Calculated properties

[DFT (PBEsol)] InBP2 (R3m), (11-20) facet, 3.6 Å film: mean distance to the nearest neighbour = 2.036 Å, distance between the film's outermost nuclei = 2.686 Å, shortest distance between two atoms = 1.864 Å
[DFT (PBEsol)] MoC (F-43m), (1 1 0) facet, 14.8 Å film: mean distance to the nearest neighbour = 1.987 Å, distance between the film's outermost nuclei = 13.50 Å, shortest distance between two atoms = 1.916 Å
[DFT (PBE)] AgAl (P-3m1), (10-10) facet, 10.3 Å film: mean distance to the nearest neighbour = 2.727 Å, distance between the film's outermost nuclei = 8.453 Å, shortest distance between two atoms = 2.693 Å
[DFT-LDA] InGaNAs (R3m), (11-20) facet, 7.4 Å film: mean distance to the nearest neighbour = 2.060 Å, distance between the film's outermost nuclei = 6.676 Å, shortest distance between two atoms = 1.838 Å
[DFT (PBE)] GaAlN2 (Pmc2_1), (0 1 0) facet, 16.5 Å film: mean distance to the nearest neighbour = 1.895 Å, distance between the film's outermost nuclei = 14.49 Å, shortest distance between two atoms = 1.825 Å
[DFT (PBEsol)] CoFe (Cmmm), (1 0 0) facet, 4.2 Å film: mean distance to the nearest neighbour = 2.372 Å, distance between the film's outermost nuclei = 2.698 Å, shortest distance between two atoms = 2.360 Å
[DFT (r2SCAN)] SrCaZn4P4 (C2/m), (0 1 0) facet, 8.0 Å film: mean distance to the nearest neighbour = 2.486 Å, distance between the film's outermost nuclei = 6.267 Å, shortest distance between two atoms = 2.332 Å
[DFT (PBEsol)] ZnGeN2 (R3m), (11-20) surface, 6.4 Å film: mean distance to the nearest neighbour = 1.839 Å, distance between the film's outermost nuclei = 5.315 Å, shortest distance between two atoms = 1.748 Å
[DFT (PBE)] La4BiSb (I4mm), (1 0 0) facet, 4.7 Å film: mean distance to the nearest neighbour = 3.248 Å, distance between the film's outermost nuclei = 3.065 Å, shortest distance between two atoms = 3.201 Å
[DFT (PBE)] Sc2BC2, (110) slab, about 9 Å thick, with Ga for the outermost Sc: mean distance to the nearest neighbour = 1.754 Å, height between the outermost atoms = 7.281 Å, distance from a replaced site to the nearest atom of the rest of the film = 2.098 Å
[DFT (PBEsol)] W2Mo (I4/mmm), (0 0 1) facet, 9.5 Å film: mean distance to the nearest neighbour = 2.644 Å, distance between the film's outermost nuclei = 7.516 Å, shortest distance between two atoms = 2.612 Å
[DFT (PBE)] Rb2ClBr (P4/mmm), (1 1 0) facet, 11.6 Å film: mean distance to the nearest neighbour = 3.450 Å, distance between the film's outermost nuclei = 8.925 Å, shortest distance between two atoms = 3.373 Å
[DFT (PBE)] HfO2 (P4_2/nmc), (1 0 0) facet, 5.4 Å film: mean distance to the nearest neighbour = 2.066 Å, distance between the film's outermost nuclei = 3.912 Å, shortest distance between two atoms = 2.042 Å
[DFT (r2SCAN)] chalcopyrite CuGaSe2 (I-42d), (110) surface, 7.9 Å film: mean distance to the nearest neighbour = 2.361 Å, distance between the film's outermost nuclei = 6.676 Å, shortest distance between two atoms = 2.308 Å
[DFT (PBEsol)] WGeSi, (100) slab, about 8 Å thick, with Pt for the outermost Ge: mean distance to the nearest neighbour = 2.582 Å, height between the outermost atoms = 6.601 Å, distance from a replaced site to the nearest atom of the rest of the film = 2.601 Å
[DFT (PBE)] Ti2ReRu (Fm-3m), (110) surface, 4.4 Å film: mean distance to the nearest neighbour = 2.542 Å, distance between the film's outermost nuclei = 2.076 Å, shortest distance between two atoms = 2.538 Å
[DFT-LDA] CuAsN2 (I-42d), (110) surface, 6.4 Å film: mean distance to the nearest neighbour = 1.820 Å, distance between the film's outermost nuclei = 5.225 Å, shortest distance between two atoms = 1.786 Å
[DFT (PBEsol)] TaVC2 (P4/mmm), (1 1 0) facet, 10.8 Å film: mean distance to the nearest neighbour = 2.086 Å, distance between the film's outermost nuclei = 8.719 Å, shortest distance between two atoms = 1.965 Å
[DFT (PBEsol)] B33 HfNi (Cmcm), (0 1 0) facet, 4.9 Å film: mean distance to the nearest neighbour = 2.574 Å, distance between the film's outermost nuclei = 2.555 Å, shortest distance between two atoms = 2.543 Å
[DFT-LDA] PbGe (R-3m), (11-20) facet, 5.1 Å film: mean distance to the nearest neighbour = 2.809 Å, distance between the film's outermost nuclei = 3.218 Å, shortest distance between two atoms = 2.615 Å
[DFT (PBEsol)] LiNiSSe (P3m1), (11-20) facet, 5.2 Å film: mean distance to the nearest neighbour = 2.276 Å, distance between the film's outermost nuclei = 3.612 Å, shortest distance between two atoms = 2.152 Å
[DFT (PBEsol)] BaPtSb (P-6m2), (11-20) surface, 4.5 Å film: mean distance to the nearest neighbour = 2.813 Å, distance between the film's outermost nuclei = 3.325 Å, shortest distance between two atoms = 2.574 Å
[DFT (PBEsol)] Fe2Ni (C2/m), (1 0 0) facet, 12.3 Å film: mean distance to the nearest neighbour = 2.434 Å, distance between the film's outermost nuclei = 10.31 Å, shortest distance between two atoms = 2.408 Å
[DFT (PBEsol)] HfZrO4 (P21/c), (001) surface, 10.7 Å film: mean distance to the nearest neighbour = 2.008 Å, distance between the film's outermost nuclei = 9.570 Å, shortest distance between two atoms = 1.945 Å
[DFT (PBEsol)] VGe2Sb (R3m), (11-20) facet, 5.5 Å film: mean distance to the nearest neighbour = 2.511 Å, distance between the film's outermost nuclei = 4.429 Å, shortest distance between two atoms = 2.258 Å
[DFT (PBE)] LaCoSi (P4/nmm), (100) surface, 10.1 Å film: mean distance to the nearest neighbour = 2.478 Å, distance between the film's outermost nuclei = 8.450 Å, shortest distance between two atoms = 2.256 Å
[DFT (PBE)] Cu, (111) slab, about 8 Å thick, with Au for the outermost Cu: mean distance to the nearest neighbour = 2.551 Å, height between the outermost atoms = 6.947 Å, distance from a replaced site to the nearest atom of the rest of the film = 2.860 Å
[DFT (PBEsol)] NbWMo2 (Cmmm), (0 1 0) facet, 4.5 Å film: mean distance to the nearest neighbour = 2.562 Å, distance between the film's outermost nuclei = 2.394 Å, shortest distance between two atoms = 2.502 Å
[DFT (PBEsol)] α-quartz-type CO2, (0001) facet, 6.1 Å film: mean distance to the nearest neighbour = 1.319 Å, distance between the film's outermost nuclei = 6.080 Å, shortest distance between two atoms = 1.189 Å
[DFT-LDA] InGa2As3 (Imm2), (1 0 0) facet, 8.1 Å film: mean distance to the nearest neighbour = 2.454 Å, distance between the film's outermost nuclei = 6.733 Å, shortest distance between two atoms = 2.414 Å
[DFT (PBE)] NaTl (Pm-3m), (1 1 0) facet, 13.6 Å film: mean distance to the nearest neighbour = 3.299 Å, distance between the film's outermost nuclei = 11.43 Å, shortest distance between two atoms = 3.239 Å
[DFT (PBE)] L12 PtNi3, (1 1 1) facet, 6.3 Å film: mean distance to the nearest neighbour = 2.540 Å, distance between the film's outermost nuclei = 4.207 Å, shortest distance between two atoms = 2.524 Å